DFT results

r²SCAN gives monoclinic FrInS2 (C2/c, no. 15) a static dielectric constant of 8.7.
HSE06 predicts that trigonal MgCd3S4 (P3m1, no. 156) (+1.5% uniaxial strain along [0001]) has a calculated band gap of 2.47 eV.